Simulation summary

A freestanding 1.05-nm-thick (110)-oriented thin film of cubic RuAl [Pm-3m] (5 atomic planes, ordered array of 7.9 F adatoms per nm² on the upper surface) was studied in r²SCAN (remark: magnetic here, unlike the bulk, perhaps spuriously; functionals differ widely on its moments), where its largest atomic magnetic moment equals 0.47 μB, its lowest atomic magnetic moment (negative if opposed to the largest) equals -0.01 μB and its net sum of the atomic magnetic moments (per 11-atom cell) equals 1.29 μB.
The reaction O-H* + InCp → O-In* + CpH (InCp = (cyclopentadienyl)indium) on a-Al2O3 (7.2 OH/nm²) (A = 1.11 nm², P = 10 Pa) was studied in transition-state theory on ωB97M-V//r2SCAN+rVV10 (remark: r2SCAN+rVV10 missed its lab check on sticking probabilities; one patch of a glass that a learned potential made; the slab has a lower form), where its log10 of the reverse rate constant in s⁻¹ (250 °C) equals 4.2 and its log10 of the reaction probability per collision (250 °C) equals -3.9.